the intrinsic stacking fault on (111) in a random zinc-blende Cd0.917Zn0.083Te alloy, without segregation | HSE06 on r2SCAN geometries (remark: the same calculation in r2SCAN missed its lab check) | stacking fault energy: 9.8 mJ/m²
(111)-plane intrinsic stacking fault in a random InP0.25As0.75 solid solution with the zinc blende structure, without segregation | HSE06 on r2SCAN geometries (remark: the same calculation in r2SCAN missed its lab check) | stacking fault energy: 23.3 mJ/m²
random fcc Al0.917Si0.083 alloy with an intrinsic stacking fault on (111), without segregation | DFT (r2SCAN) (remark: this method missed its lab check) | stacking fault energy: 128 mJ/m²
germanium [#227], (111) intrinsic stacking fault, with 10×10²⁰ free electrons per cm³ | LDA on r2SCAN geometries (remark: not checked against measurements) | fault energy per unit area: 55.0 mJ/m²
Al3Sc [Pm-3m], coherent twin boundary on (111), under 2% tensile biaxial strain in the plane | RPBE on r2SCAN geometries (remark: not checked against measurements) | fault energy per unit area: 28.6 mJ/m²
gallium monoarsenide [#216], (111) intrinsic stacking fault, in a short supercell | DFT (r2SCAN) (remark: this method missed its lab check on alloys) | fault energy per unit area: 51.5 mJ/m²
iridium [#225], (111) CTB, under 3% compressive strain along the plane's normal, counting the work against that constant stress | DFT (r2SCAN) (remark: not checked against measurements) | fault energy per unit area: 201 mJ/m²
zinc telluride [#216], (111) intrinsic stacking fault, under 2% tensile biaxial strain in the plane | LDA on r2SCAN geometries (remark: not checked against measurements) | fault energy per unit area: 33.3 mJ/m²
copper [#225], (111) intrinsic stacking fault, under 2% compressive biaxial strain in the plane | LDA on r2SCAN geometries (remark: not checked against measurements) | fault energy per unit area: 41.4 mJ/m²
zinc monoxide [#186], (0001) I3 (T2) stacking fault | DFT (r2SCAN) (remark: not checked against measurements) | fault energy per unit area: 68.1 mJ/m² | unrelaxed fault energy: 68.7 mJ/m²
gallium mononitride [#186], prismatic SF lying in the (11-20) plane, with a shift of 1/2[1-101] | PBEsol on r2SCAN geometries (remark: not checked against measurements) | fault energy per unit area: 964 mJ/m²
random fcc Au0.75Pd0.25 alloy with an intrinsic stacking fault on (111), without segregation | DFT (r2SCAN) (remark: this method missed its lab check) | stacking fault energy: 76.0 mJ/m²
carborundum [#216], (111) CTB, a rotation twin, with 2×10²⁰ free holes per cm³ | LDA on r2SCAN geometries (remark: not checked against measurements) | fault energy per unit area: -14.1 mJ/m²
Ir3Ta [Pm-3m], antiphase boundary on (111), with a shift of 1/2[1-10] | DFT (r2SCAN) (remark: this method missed its lab check) | fault energy per unit area: 803 mJ/m²
AlN [P63mc], I1 stacking fault on (0001), with 10×10²⁰ free holes per cm³ | LDA on r2SCAN geometries (remark: not checked against measurements) | fault energy per unit area: 101 mJ/m²
InSb [F-43m], coherent twin boundary on (111), a rotation twin, under 2% tensile biaxial strain in the plane | LDA on r2SCAN geometries (remark: not checked against measurements) | fault energy per unit area: 22.6 mJ/m²
boron monoarsenide [#216], embedded four-layer slab with hexagonal stacking on (111), both faces together | LDA on r2SCAN geometries (remark: not checked against measurements) | fault energy per unit area: 86.7 mJ/m²
RuGa [#221], (112) APB, with a shift of 1/2[11-1], after sliding sideways from the ideal structure | LDA on r2SCAN geometries (remark: the same calculation in r2SCAN missed its lab check) | fault energy per unit area: 624 mJ/m²
zinc(II) sulfide [#216], (111) CTB, a rotation twin, under 2% tensile biaxial strain in the plane | HSE06 on r2SCAN geometries (remark: not checked against measurements) | fault energy per unit area: 3.5 mJ/m²
lead monotelluride [#225], (111) CTB centred on an anion layer | LDA on r2SCAN geometries (remark: not checked against measurements) | fault energy per unit area: 77.7 mJ/m²
Cu3Pt [#221], SESF on the (111) plane, with a shift of 1/3[-1-12] on each of two neighbouring planes | DFT (r2SCAN) (remark: this method missed its lab check) | fault energy per unit area: 90.5 mJ/m²
titanium(III) nitride [#225], (111) coherent twin boundary with a cation twin plane | DFT (r2SCAN) (remark: not checked against measurements) | fault energy per unit area: 437 mJ/m²
metallic rhodium [#225], (111) intrinsic stacking fault, under 3% tensile strain along the plane's normal, counting the work against that constant stress | DFT (r2SCAN) (remark: not checked against measurements) | fault energy per unit area: 229 mJ/m²
aluminium arsenide [#216], (111) intrinsic stacking fault | DFT (r2SCAN) | fault energy per unit area: 27.1 mJ/m² | unrelaxed fault energy: 27.9 mJ/m²